- NiGa2O4 [Imma]: HSE06 hybrid DFT maximum magnetic moment on an individual atom 1.70 μ_B, saturation magnetization 0.00 T, E(lowest non-FM order) − E(FM) -5 meV per magnetic atom
- Sr3ScCrO6 [R-3c]: r2SCAN meta-GGA maximum magnetic moment on an individual atom 2.35 μ_B, saturation magnetization 0.00 T, E(lowest non-FM order) − E(FM) -10 meV per magnetic atom